With r2SCAN + dilute-defect thermodynamics, we obtain for CaSi2 (R-3m, No. 166) (0.2 atomic percent excess silicon) (remark: this method missed its lab check on diffusion in compounds) an effective activation energy at 300 °C of diffusion by the Ca vacancy, formation plus migration (in the basal plane) of 1.22 eV, an effective activation energy at 300 °C of diffusion by the Si vacancy, formation plus migration (in the basal plane) of 1.84 eV, an effective activation energy at 300 °C of diffusion by the divacancy, formation plus migration (in the basal plane) of 2.13 eV, an effective activation energy at 300 °C of diffusion by the Ca interstitial, formation plus migration (in the basal plane) of 5.87 eV and an effective activation energy at 300 °C of diffusion by the Si interstitial, formation plus migration (in the basal plane) of 2.02 eV.
With PBEsol + dilute-defect thermodynamics, we obtain for CaSi (Cmcm, No. 63) (0.2 atomic percent excess calcium) (remark: the same calculation in r2SCAN missed its lab check on diffusion in compounds) an effective activation energy at 300 °C of diffusion by the Ca vacancy, formation plus migration (along a) of 4.11 eV and an effective activation energy at 300 °C of diffusion by the Ca interstitial, formation plus migration (along a) of 2.99 eV.